Sn3Si2CGe4 (space group Imm2)
functional: GGA-PBEsol
remark: doubtful
N(E) within ~0.2 eV of EF: 0.061 states/eV per atom

CoPd, (001) surface slab, approximately 9 Å thick, {311} in cubic notation, with platinum replacing the outermost palladium
functional: GGA-PBE
N(E) within ~0.2 eV of EF: 1.135 states/eV per atom
degree of spin polarisation around EF: -73.07 %
max. atomic spin moment ms: 1.991 μB

PdZnAl₄ (space group R3̄m)
functional: r2SCAN meta-GGA
N(E) within ~0.2 eV of EF: 0.282 states/eV per atom

WSi₂, (110) surface slab, approximately 11 Å thick
functional: GGA-PBE
N(E) within ~0.2 eV of EF: 0.474 states/eV per atom

RbC₈ (space group P6/mmm), (101̄0)-oriented surface, 8.5 Å thick film
functional: DFT-LDA
N(E) within ~0.2 eV of EF: 0.535 states/eV per atom

AuBe (space group P2₁3), (001)-oriented surface, 9.3 Å thick film
functional: GGA-PBEsol
N(E) within ~0.2 eV of EF: 0.260 states/eV per atom

YSc₂N₃ (space group P3̄m1), (101̄0)-oriented surface, 11.2 Å thick film
functional: AM05
N(E) within ~0.2 eV of EF: 0.276 states/eV per atom

HfZrC₂ (space group R3̄m), (101̄0)-oriented surface, 4.7 Å thick film
functional: GGA-PBE
N(E) within ~0.2 eV of EF: 0.838 states/eV per atom

RuPdSi4 (space group R-3m), (11-20) surface, 8.1 Å film
functional: GGA-PBE
N(E) within ~0.2 eV of EF: 0.433 states/eV per atom

Zr3TiN2 (space group Amm2)
functional: GGA-PBEsol
N(E) within ~0.2 eV of EF: 0.521 states/eV per atom

WC-type NbN, (112̄0)-oriented surface, 5.8 Å thick film
functional: DFT-LDA
N(E) within ~0.2 eV of EF: 0.589 states/eV per atom

HfSTe (space group P3m1), two-dimensional structure, 4-layer slab
functional: PBE+D3(BJ)
N(E) within ~0.2 eV of EF: 0.222 states/eV per atom

Rb2SbCl6, (111) film, about 12 Å thick, with Na for the outermost Rb
functional: WC
N(E) within ~0.2 eV of EF: 0.368 states/eV per atom

MoSi2, (001) film, about 8 Å thick, with As for the outermost Si
functional: DFT-LDA
N(E) within ~0.2 eV of EF: 0.693 states/eV per atom

InCo (space group Pm3̄m), (110)-oriented surface, 17.4 Å thick film
functional: GGA-PBEsol
N(E) within ~0.2 eV of EF: 0.818 states/eV per atom
degree of spin polarisation around EF: -8.55 %
max. atomic spin moment ms: 0.285 μB

B2 NiAl (space group Pm3̄m), (110)-oriented surface, 4.0 Å thick film
functional: r2SCAN meta-GGA
N(E) within ~0.2 eV of EF: 0.711 states/eV per atom